transition-state theory on optB88-vdW//r2SCAN+rVV10 run on amorphous HfO2 with 6.7 OH/nm², reaction [C2H5O]* + Hf(NMe2)4 → NMe2* + [C2H5O]Hf(NMe2)3 (Hf(NMe2)4 = tetrakis(dimethylamido)hafnium) at a full inhibitor layer of ethanol (bound by EtOH + OH* → C2H5O* + H2O; 5.9 per nm²), less one molecule per cell,, lateral cell area 1.19 nm², under 10 Pa of gas (remark: not checked against measurements; a higher saddle may lie on the way; an unconfirmed saddle; one patch of a glass that a learned potential made; with estimated vibrations) finished: log10 of the net rate per site in s⁻¹, ignoring competing reactions (150 °C) = -24.1, log10 of the net rate per site in s⁻¹, ignoring competing reactions (250 °C) = -21.0, log10 of the net rate per site in s⁻¹, ignoring competing reactions (350 °C) = -18.8
transition-state theory on optB88-vdW//r2SCAN+rVV10 run on amorphous SiO2 with 4.1 OH/nm², reaction O-H* + MoOF4 → O-MoOF3* + HF at a full inhibitor layer of (dimethylamino)trimethylsilane (bound by SiMe3(NMe2) + H* → SiC3H9* + C2H7N; 2.8 per nm²), lateral cell area 1.45 nm², under 10 Pa of gas (remark: not checked against measurements; an unconfirmed saddle; one patch of a glass that a learned potential made; the slab has a lower form; with estimated vibrations) finished: log10 of the net rate per site in s⁻¹, ignoring competing reactions (250 °C) = -10.2, log10 of the net rate per site in s⁻¹, ignoring competing reactions (400 °C) = -8.2, log10 of the net rate per site in s⁻¹, ignoring competing reactions (550 °C) = -6.9
transition-state theory on optB88-vdW//r2SCAN+rVV10 run on bare (110) face of tungsten, reaction Mo(NtBu)2(NMe2)2 → Mo(NtBu)2(NMe2)* + NMe2* (Mo(NtBu)2(NMe2)2 = bis(tert-butylimido)bis(dimethylamido)molybdenum) at a full inhibitor layer of acetic acid (bound by AcOH → C2H3O2* + ½ H2; 7.4 per nm²), less one molecule per cell,, lateral cell area 1.48 nm², under 10 Pa of gas (remark: not checked against measurements; from a constrained structure, not a true saddle; the final products' energy is unknown; the inhibitors move aside, over an unknown barrier; with estimated vibrations) finished: log10 of the net rate per site in s⁻¹, ignoring competing reactions (150 °C) = -53.5, log10 of the net rate per site in s⁻¹, ignoring competing reactions (250 °C) = -44.5, log10 of the net rate per site in s⁻¹, ignoring competing reactions (350 °C) = -38.4
transition-state theory on ωB97M-V//r2SCAN+rVV10 run on amorphous Si3N4 with 4.3 NH2 and 4.3 NH per nm², reaction N-H* + Mo(MeCp)(CO)2(NO) → N-Mo(CO)2(NO)* + MeCpH (Mo(MeCp)(CO)2(NO) = dicarbonyl(methylcyclopentadienyl)(nitrosyl)molybdenum) at a full inhibitor layer of acetylacetone (enol) (bound by Hacac + NH2* → C5H7O2* + NH3; 3.4 per nm²), less one molecule per cell,, 1.16 nm² cell, gas at 10 Pa (remark: not checked against measurements; an unconfirmed saddle; its edge-sharing tetrahedra may be unusually reactive; one patch of a glass that a learned potential made; the separated products may be too high; the slab has a lower form; with estimated vibrations) finished: log10 of the net rate per site in s⁻¹, ignoring competing reactions (150 °C) = -24.7, log10 of the net rate per site in s⁻¹, ignoring competing reactions (250 °C) = -20.4, log10 of the net rate per site in s⁻¹, ignoring competing reactions (350 °C) = -17.5
transition-state theory on r2SCAN+rVV10 run on bare Ru(0001), reaction Ru(EtCp)(NC4H4) → Ru(EtCp)* + NC4H4* (Ru(EtCp)(NC4H4) = (ethylcyclopentadienyl)(pyrrolyl)ruthenium) at a full inhibitor layer of acetic acid (bound by AcOH → C2H3O2* + ½ H2; 7.6 per nm²), less one molecule per cell,, 1.57 nm² cell, gas at 10 Pa (remark: not checked against measurements; a surface atom is drawn up, over an unknown barrier; an inhibitor lifts off the surface, over an unknown barrier; from a constrained structure, not a true saddle; includes a rearrangement of the surface; the final products' energy is unknown; the inhibitors move aside, over an unknown barrier; with estimated vibrations) finished: log10 of the net rate per site in s⁻¹, ignoring competing reactions (150 °C) = -80.4, log10 of the net rate per site in s⁻¹, ignoring competing reactions (250 °C) = -65.3, log10 of the net rate per site in s⁻¹, ignoring competing reactions (350 °C) = -54.9
transition-state theory on optB88-vdW//r2SCAN+rVV10 run on amorphous Al2O3 with 7.2 OH/nm², reaction Mo(cht)(CO)3 → Mo(cht)(CO)2* + CO (Mo(cht)(CO)3 = tricarbonyl(cycloheptatriene)molybdenum) at a full inhibitor layer of acetic acid (bound by AcOH + OH* → C2H3O2* + H2O; 5.4 per nm²), less one molecule per cell,, lateral cell area 1.11 nm², under 10 Pa of gas (remark: not checked against measurements; a spectator ligand has slipped on or left its metal; one patch of a glass that a learned potential made; the reference layer relaxed to a lower form; the slab has a lower form; with estimated vibrations) finished: log10 of the net rate per site in s⁻¹, ignoring competing reactions (150 °C) = -22.5, log10 of the net rate per site in s⁻¹, ignoring competing reactions (250 °C) = -18.6, log10 of the net rate per site in s⁻¹, ignoring competing reactions (350 °C) = -16.0
transition-state theory on optB88-vdW//r2SCAN+rVV10 run on amorphous TiO2 with 4.1 OH/nm², reaction O-H* + HfCp2Cl2 → O-Hf(C5H5)Cl2* + CpH (with further changes of bonds; HfCp2Cl2 = dichlorobis(cyclopentadienyl)hafnium), lateral cell area 1.46 nm², under 10 Pa of gas (remark: r2SCAN+rVV10 missed its lab check on sticking probabilities; one patch of a glass that a learned potential made; other bonds change too; with estimated vibrations) finished: log10 of the net rate per site in s⁻¹, ignoring competing reactions (150 °C) = 4.0, log10 of the net rate per site in s⁻¹, ignoring competing reactions (250 °C) = 4.0, log10 of the net rate per site in s⁻¹, ignoring competing reactions (350 °C) = 3.4, log10 of the net rate per site in s⁻¹, ignoring competing reactions (450 °C) = 2.7
transition-state theory on r2SCAN+rVV10 run on bare TiN(100), reaction [C5H7O2]* + WF6 → F* + [C5H7O2]WF5* at a full inhibitor layer of acetylacetone (enol) (bound by Hacac → C5H7O2* + ½ H2; 3.4 per nm²), less one molecule per cell,, 1.78 nm² cell, gas at 10 Pa (remark: not checked against measurements; from a constrained structure, not a true saddle; its electronic state is in doubt; other bonds change too; the adsorbed precursor is ionized, so this holds only at about one per cell; with estimated vibrations) finished: log10 of the net rate per site in s⁻¹, ignoring competing reactions (250 °C) = 4.1, log10 of the net rate per site in s⁻¹, ignoring competing reactions (400 °C) = 4.1, log10 of the net rate per site in s⁻¹, ignoring competing reactions (550 °C) = 3.9
transition-state theory on optB88-vdW//r2SCAN+rVV10 run on bare Mo(110), reaction tBuCOOH → C5H9O* + O* + H* (in which further bonds part too; tBuCOOH = pivalic acid), 1.12 nm² cell, gas at 10 Pa (remark: r2SCAN+rVV10 missed its lab check on sticking probabilities; other bonds change too) finished: log10 of the net rate per site in s⁻¹, ignoring competing reactions (150 °C) = 4.4, log10 of the net rate per site in s⁻¹, ignoring competing reactions (250 °C) = 4.4, log10 of the net rate per site in s⁻¹, ignoring competing reactions (350 °C) = 4.3, log10 of the net rate per site in s⁻¹, ignoring competing reactions (450 °C) = 4.3
transition-state theory on rev-vdW-DF2//r2SCAN+rVV10 run on hydroxyl-covered hexagonal La2O3(0001) (OH coverage 10.0 nm⁻²), reaction SiMe3(NMe2) → SiMe3* + NMe2* (with further changes of bonds; SiMe3(NMe2) = (dimethylamino)trimethylsilane), lateral cell area 1.20 nm², under 10 Pa of gas (remark: this method missed its lab check on sticking probabilities; other bonds change too; the slab has a lower form; the surface has many forms, and lower ones may exist; with estimated vibrations) finished: log10 of the net rate per site in s⁻¹, ignoring competing reactions (150 °C) = -9.5, log10 of the net rate per site in s⁻¹, ignoring competing reactions (250 °C) = -8.3, log10 of the net rate per site in s⁻¹, ignoring competing reactions (350 °C) = -7.5, log10 of the net rate per site in s⁻¹, ignoring competing reactions (450 °C) = -7.1
transition-state theory on HSE06-D3(BJ)//r2SCAN+rVV10 run on amorphous Ta2O5 with 4.7 OH/nm², reaction O-H* + Hf(NMe2)4 → O-Hf(NMe2)3* + HNMe2 (Hf(NMe2)4 = tetrakis(dimethylamido)hafnium) at a full inhibitor layer of bis(dimethylamino)dimethylsilane (bound by SiMe2(NMe2)2 + H* → SiC4H12N* + C2H7N; 3.1 per nm²), less one molecule per cell,, lateral cell area 1.27 nm², under 10 Pa of gas (remark: not checked against measurements; from a constrained structure, not a true saddle; one patch of a glass that a learned potential made; the slab has a lower form; with estimated vibrations) finished: log10 of the net rate per site in s⁻¹, ignoring competing reactions (150 °C) = -1.1, log10 of the net rate per site in s⁻¹, ignoring competing reactions (250 °C) = -2.2, log10 of the net rate per site in s⁻¹, ignoring competing reactions (350 °C) = -2.9
transition-state theory on optB88-vdW//r2SCAN+rVV10 run on bare Cu(111), reaction [C6H4N3]* + Ru(tmm)(CO)3 → [C6H4N3]Ru(tmm)(CO)2* + CO (Ru(tmm)(CO)3 = tricarbonyl(trimethylenemethane)ruthenium) at a full inhibitor layer of benzotriazole (bound by benzotriazole → C6H4N3* + ½ H2; 4.7 per nm²), 1.48 nm² cell, gas at 10 Pa (remark: not checked against measurements; from a constrained structure, not a true saddle; the final products' energy is unknown; with estimated vibrations) finished: log10 of the net rate per site in s⁻¹, ignoring competing reactions (150 °C) = -42.5, log10 of the net rate per site in s⁻¹, ignoring competing reactions (250 °C) = -34.5, log10 of the net rate per site in s⁻¹, ignoring competing reactions (350 °C) = -29.0
transition-state theory on HSE06-D3(BJ)//r2SCAN+rVV10 run on amorphous WO3 slab with a surface OH density of 4.1 per nm², modeling the native oxide on tungsten, reaction Hf(NMe2)4 → HfC8H24N4(H2)* (in which the surface's O-H bond parts, with what it took from the surface in brackets; Hf(NMe2)4 = tetrakis(dimethylamido)hafnium), lateral cell area 1.46 nm², under 10 Pa of gas (remark: r2SCAN+rVV10 missed its lab check on sticking probabilities; no saddle was found; one patch of a glass that a learned potential made; the product can fall back, so it assumes a further step that takes 1 s) finished: log10 of the net rate per site in s⁻¹, ignoring competing reactions (150 °C) = 4.1, log10 of the net rate per site in s⁻¹, ignoring competing reactions (250 °C) = 4.1, log10 of the net rate per site in s⁻¹, ignoring competing reactions (350 °C) = 4.0, log10 of the net rate per site in s⁻¹, ignoring competing reactions (450 °C) = 4.0
transition-state theory on r2SCAN+rVV10 run on Si(100)-(2×1):H with one H per dimer atom, reaction Mo(CO)6 → Mo(CO)5* + CO, lateral cell area 1.18 nm², under 10 Pa of gas (remark: this method missed its lab check on sticking probabilities) finished: log10 of the net rate per site in s⁻¹, ignoring competing reactions (150 °C) = -12.2, log10 of the net rate per site in s⁻¹, ignoring competing reactions (250 °C) = -9.7, log10 of the net rate per site in s⁻¹, ignoring competing reactions (350 °C) = -8.0, log10 of the net rate per site in s⁻¹, ignoring competing reactions (450 °C) = -6.7